Crystal & Space group & Theory & n-type DOS effective mass [m_0] & N$_C$ (300 K) [per cm³] & Energy offset of the second conduction band from the first [eV] & Effective mass of holes [m_0] & Density of states effective mass of holes [m_0] & Valence band effective density of states N$_v$ at room temperature [per cm³] \\
\hline
CdScInCl$_6$ & P312 & r2SCAN+rVV10 & 4.0 & 2e+20 & 0.17 & 1.1 & 1.4 & 4.2e+19 \\